With GGA-PBE, we obtain for B incorporated on the C sublattice (B$_{C}$) (next to 4 Nb and 2 Ta) in tantalum niobium carbide Ta$_{2}$NbC$_{3}$ (I4/mmm, no. 139) (1 in every 15 substituted) a near-Fermi-level density of states (DOS, window half-width ≈ 0.4 eV) of 0.312 states/eV per atom.